Computed values

reaction Ru(chd)(CO)3* + O* → Ru(cyclo[CH2CHCHCHCHCH])(CO)3* + OH* on Ru(0001) precovered with 5.0 O per nm², 1.59 nm² cell, chd: 1,3-cyclohexadiene by RPBE//rev-vdW-DF2 (remark: the clean surface's cell may differ in width) → ΔΔE_TS (covered − clean, each vs. gas phase) 0.90 eV
*SiF₄ → *SiF₃ + *F on Mo(321) predosed with silicon to 16.2 atoms nm⁻², in-plane cell area 1.11 nm² by RPBE//rev-vdW-DF2 (remark: the clean surface's value is doubtful; it binds differently on the clean surface) → ΔΔE_TS (covered − clean, each vs. gas phase) 1.19 eV
reaction CuCl* + Al* → AlCl* + Cu* on Al-terminated θ-CuAl2(001) precovered with 15.7 Al per nm², in-plane cell area 1.46 nm² by rev-vdW-DF2 (remark: this method missed its lab check on clean surfaces' barriers; the surface itself rearranges; the clean surface's value is doubtful; the barrier may be too low, as DFT didn't follow the whole path; only an estimate, as no saddle converged) → ΔΔE_TS (covered − clean, each vs. gas phase) -0.31 eV
the reaction HCOOH* → CHOH* + O* on Rh(211) precovered with 1.7 hfac per nm², 1.78 nm² cell, hfac: hexafluoroacetylacetonate by r2SCAN+rVV10//rev-vdW-DF2 (remark: the same calculation in rev-vdW-DF2 missed its lab check on clean surfaces' barriers; the search may have missed a lower arrangement of the layer; the slab's lower magnetic state isn't used; the clean surface's cell may differ in width) → ΔΔE_TS (covered − clean, each vs. gas phase) 0.09 eV
H loss from Si₃H₈* to give SiH₃SiH₂SiH₂* and H* on the Si-terminated (112) facet of tetragonal-phase MoSi₂ already carrying 12.1 O adatoms per nm², in-plane cell area 1.24 nm² by optB88-vdW//rev-vdW-DF2 (remark: the same calculation in rev-vdW-DF2 missed its lab check on clean surfaces' barriers; the layer has a lower arrangement that the search missed; the surface itself rearranges; may include a further rebuilding of the surface; the saddle is mainly another motion than the bond's breaking; it binds differently on the clean surface) → ΔΔE_TS (covered − clean, each vs. gas phase) 0.23 eV
the reaction O2* → 2 O* on Ir(111) precovered with 3.1 acac per nm², 1.61 nm² cell, acac: acetylacetonate by RPBE//rev-vdW-DF2 (remark: the layer has a lower arrangement that the search missed; the barrier may be far too high, as the path may not begin at the reactant's lowest pose; counts from the reactant's rearranged layer; the top may be too high, as its layer is in a higher form than the reactant's; the search may have missed a lower arrangement of the layer; the clean surface's cell may differ in width) → ΔΔE_TS (covered − clean, each vs. gas phase) 0.46 eV
reaction AlH3(N(CH3)3)* → AlH3* + N(CH3)3* on Al/Ni-terminated NiAl(110) precovered with 1.8 (Cp) per nm², in-plane cell area 1.64 nm² by optB88-vdW//rev-vdW-DF2 (remark: the same calculation in rev-vdW-DF2 missed its lab check on clean surfaces' barriers; only an estimate, as no saddle converged; the clean surface's cell may differ in width; the clean surface's value is doubtful) → ΔΔE_TS (covered − clean, each vs. gas phase) -0.05 eV